Simulation summary

The recoil ejection of F from the surface of clean Si(100)-p(2×2) buckled-dimer surface after addition of 6.8 HF per nm² (T = 0 K, cell area A = 1.18 nm², outward recoil ⊥ surface, outermost F bound to 1 surface Si) was studied in r2SCAN molecular dynamics (remark: not checked against measurements), where its estimated kinetic energy of outward center-of-mass motion of escaped F3Si for a recoil of 7.334 eV equals 0.23 eV.